Simulation summary

compound	symmetry	system	theory	remark	result	measured
Pt₂Rh₃Au₄	Fmm2, No. 42	-	HSE	doubtful	formation energy 0.09 eV/atom	-
MgZn₅Te₆	P3m1, No. 156	-0.8% biaxial strain in the (10-10) plane	HSE	-	calculated smallest direct gap 2.279 eV	-
CaAl₂O₄	P6₃22, No. 182	-	HSE	-	calculated band gap 4.82 eV	-
YFe₂Si₂	I4/mmm, No. 139	-	SevenNet-l3i5 (machine-learned potential)	without LO-TO splitting	highest zone-center phonon 402 cm-1	-
ScPtCu2	P4/mmm	at 10 GPa	PET-OMat-S (machine-learned potential)	without LO-TO splitting	highest zone-center phonon 269 cm-1	-
PdNiInSn	F4̄3m, No. 216	-	HSEsol	-	density of states within about 0.2 eV of the Fermi level 0.214 states/eV per atom; mean Fermi velocity 12.13 10⁵ m/s	-
BSeF	R3m, No. 160	-	r²SCAN+rVV10	-	volume 15.7 Å³/atom	-
LaIrGaN	P4/nmm	on the lattice of LaPtGaN	HSE03	-	calculated band gap 0.00 eV	-
In4NPAs2	R3m	+2% uniaxial strain along [1-100]	optB88-vdW	-	density of states within about 0.2 eV of the Fermi level 0.094 states/eV per atom	-
ferroelectric LiNbO₃	-	+1% biaxial strain in the (0001) plane, other dimensions held	GGA-PBEsol	-	calculated smallest direct gap 3.464 eV	unstrained LiNbO3 (R3c): smallest direct gap = 4.0 eV (single crystal, 298 K, direct transition)
Pt₅Ag	Cmmm, No. 65	-	HSE	-	formation energy -0.01 eV/atom	-
GaSbO₄	F4̄3m, No. 216	-	r²SCANh+SOC	-	calculated band gap 3.74 eV	-